Simulation summary

compound, symmetry, system, functional, remark, result
(101) surface of α-cristobalite SiO2 with a single-silanol density of 4.9 nm⁻², -, "Cl atom (in Cl4Mo; bonded to Mo; accepting 2 H bonds from O; one of 2 alike) of the adsorbed product of the step O-H* + MoCl5 → O-MoCl4* + HCl, surface coverage 0.61 nm⁻²", PBEsol ΔSCF on r²SCAN+rVV10 geometries, not checked against measurements; the product may have lower forms, core-level Cl 2p3/2 binding-energy shift (relative to Cl bonded to H in gaseous HCl) -2.53 eV
low-density a-InGaZnO4 model with ρ = 5.53 g·cm⁻³, -, "Ga atom (neighbours O at 1.83, 1.85, 1.89 and 1.90 Å; nearest metal Ga at 2.66 Å; 2.74 Å from the defect) at an O vacancy (charge +2; the missing O was bonded to 1 In, 2 Ga and 1 Zn; nearest metals In at 2.4 Å, Ga at 2.5 Å, Zn at 2.5 Å, Ga at 2.7 Å and Ga at 3.3 Å)", DFT-r2SCAN, such values missed their lab check; a learned potential made the glass, quadrupole coupling C_Q of ⁷¹Ga -22.5 MHz; field-gradient asymmetry η 0.51
coherently strained Fe on Ti(0001), -, -, r²SCAN+rVV10, this method missed its lab check on wetting; the slab's magnetism may be an artefact, "energy per atom to add monolayer 1 from the unstrained bulk metal (negative if it wets) 0.41 eV; energy per atom to add monolayer 2 from the unstrained bulk metal 0.29 eV; energy per atom to add monolayer 3 from the unstrained bulk metal 0.41 eV; change in surface energy from the first monolayer, against the bulk metal 0.88 J/m²; binding energy per atom of the first monolayer against free atoms (positive if bound) 4.47 eV; energy per atom to bury the first monolayer under the substrate's top layer -0.10 eV"
SiO2 on Si(001) (model 3), -, O atom (bonded to 2 Si at 1.56 to 1.75 Å with an angle of 136°; 2.3 Å from the defect's centre; 3.1 Å into the amorphous SiO2 from the interface) at interstitial H (charge -1; 4.5 Å into the amorphous SiO2 from the interface) in a stack, PBEsol ΔSCF on HSE06 geometries, atoms' shifts narrowly missed their lab check; one small model of the interface, core-level O 1s binding-energy shift (relative to the mean line inside the amorphous SiO2 without the defect) -2.55 eV; initial-state part of the O 1s shift (relative to the mean line inside the amorphous SiO2 without the defect) -2.21 eV; final-state (screening) part of the O 1s shift (relative to the mean line inside the amorphous SiO2 without the defect) -0.34 eV
clean RuAl(110) slab, -, "Cl atom (bonded to Si, and to Ru of the surface; one of 2 alike) of intact adsorbed SiH2Cl2, surface coverage 1.00 nm⁻²", r²SCAN ΔSCF on r²SCAN+rVV10 geometries, "not checked against measurements; at best metastable, as a reacted form is lower", "core-level Cl 2p3/2 binding-energy shift (relative to Cl bonded to Si in gaseous SiH2Cl2, after adding the adsorbate-free surface's work function) -1.08 eV; initial-state part of the Cl 2p3/2 shift (relative to Cl bonded to Si in gaseous SiH2Cl2, after adding the adsorbate-free surface's work function) 1.51 eV; final-state (screening) part of the Cl 2p3/2 shift (relative to Cl bonded to Si in gaseous SiH2Cl2, after adding the adsorbate-free surface's work function) -2.59 eV"
the gas-phase dissociation InCl(NMe2)⁻ → In(NMe2)⁻ + Cl, -, -, ωB97M-V//ωB97X-D3(BJ), not checked against measurements, dissociation energy at 0 K 4.88 eV
Al(CH3)Cl2* dissociation to AlCl2* + CH3* on Al3Ti(110)-Al, -, -, rev-vdW-DF2, -, Al-C distance in the transition state (breaking bond) 2.65 Å; magnitude of the transition state's imaginary frequency (rigid slab) 67 cm-1; net Bader charge on the adsorbate in the transition state -1.33 e; zero-point correction to the forward barrier -0.01 eV
HfZrO4, Pc, "C on O's site, polar orthorhombic phase, Hf and Zr in alternate (001) planes, charge -1, spin 1/2, on the O site with 2 Hf and 2 Zr at a mean 2.19 Å, about C1 symmetry, nucleus: Hf with 7 O at 2.04 to 2.25 Å, 4.23 Å from the atom with the most spin", PBEsol on HSE06 geometries, this charge is never the stable one; the isotropic part lacks core polarization, isotropic ¹⁷⁷Hf hyperfine coupling a 11.8 MHz; axial ¹⁷⁷Hf hyperfine coupling b (A∥ = a + 2b) 0.79 MHz